First-principles data

At the HSE06 on r2SCAN geometries level, a Ga atom (neighbours O at 1.84, 1.86 and 1.86 Å; nearest metal Zn at 3.02 Å; 1.82 Å from the defect) with the most spin in its sphere at an O vacancy (charge +1; the missing O was bonded to 1 In, 1 Ga and 2 Zn; nearest metals Ga at 1.8 Å, Zn at 2.2 Å, Zn at 2.3 Å, In at 2.5 Å and Zn at 3.5 Å) in amorphous indium gallium zinc oxide with an atomic ratio of In:Ga:Zn = 2:1:3 (remark: a learned potential made the glass; this form is never the stable one in HSE06) shows a s-orbital spin population in the atom's PAW sphere of 0.076 electrons, a p-orbital spin population in the atom's PAW sphere of 0.097 electrons and a local d spin magnetization in the PAW sphere of 0.008 electrons.
According to r2SCAN+rVV10, a freestanding MgO thin film with (100) surfaces and 12 cation layers derived from the Fm-3m rocksalt structure (adsorbate-free) (remark: not checked against measurements) has a surface stress component parallel to the 2.96 Å lattice vector (positive = tensile) of 3.45 N/m, a τ$_{⊥}$ (surface stress normal to the 2.96 Å cell edge, tension positive) of 3.45 N/m and a magnitude of the surface shear stress along the 2.96 Å cell edge of 0.00 N/m.
According to r2SCAN molecular dynamics, one impact of a neutral 15 eV He atom on bare W(100) (incident along the normal, on a line that passes 0.55 Å from W at the top and 1.49 Å from W 1.5 Å below the top, slab at 0 K) (remark: one trajectory, not a mean) has a final kinetic energy of the remaining atoms after 99 fs of 0.24 eV, a rise in the system's potential energy when the run ends at 99 fs of 0.59 eV and a time-integrated power lost through damping to the surrounding solid at the end of the 99 fs trajectory of 0.01 eV.
According to transition-state theory on optB88-vdW//r2SCAN+rVV10, the reaction SiMe3Cl → SiMe3* + Cl* (SiMe3Cl = chlorotrimethylsilane) on bare Ru(0001) (1.01 nm² cell, gas at 10 Pa) (remark: r2SCAN+rVV10 missed its lab check on sticking probabilities; with estimated vibrations) has a log10[k(250 °C)/s⁻¹] for the adsorbed precursor state reacting of 5.9.
At the r²SCAN level, bulk diffusion of Cd in fcc Cu (remark: this method missed its lab check) shows an activation energy of diffusion, E$_{a}$, with any defect formation energy included of 1.72 eV.
At the GGA-PBEsol level, an ordered substitutional alloy with Be occupying 1/8 of the Ga sites in gallium nitride in No. 186 (wurtzite phase, neutral Ga$_{7}$BeN$_{8}$ cell with P3m1 symmetry, under uniaxial tensile stress in the [0001] direction) shows a true tensile stress at 1% strain of 3.10 GPa, a true tensile stress at 2.5% strain of 7.81 GPa, a true tensile stress at 5% strain of 15.5 GPa, a true tensile stress at 7.5% strain of 22.6 GPa, a true tensile stress at 8.8% strain of 25.2 GPa and a true tensile stress at 10% strain of 27.3 GPa.
At the PBEsol on rescaled r2SCAN geometries level, a freestanding (0001) thin film (t = 1.73 nm) of osmium in No. 194 (8-atomic-layer film with current flowing along [11-20] at 300 K) (remark: not checked against measurements) shows a ballistic conductance normalised to width of 29.9 G₀/nm, a ballistic conductance per unit area of 1.34 ×10¹⁵ S/m², a per-area ballistic conductance ratio (G/A)/(G/A)_bulk of 1.13 and a conductivity normalised by its bulk value at the same constant τ of 1.01.
At the rev-vdW-DF2 level, a 4-atom Al cluster on bare monoclinic HfO2(-111) (lowest form found, unreacted with the surface) (remark: the same calculation in r2SCAN+rVV10 missed its lab check) shows an energy per atom relative to the bulk metal of 0.76 eV, an E$_{b}$ = (E$_{slab}$ + n E$_{atom}$ − E$_{cluster}$/slab)/n of 2.59 eV and a reaction energy for dissociation into adsorbed fragments of 2 and 2 atoms of 1.44 eV.